DFT results

## MgLa3O (space group Pm-3m, cubic)
vdW-DF3-opt2 results
remark: doubtful
density of states within about 0.2 eV of the Fermi level: 0.683 states/eV per atom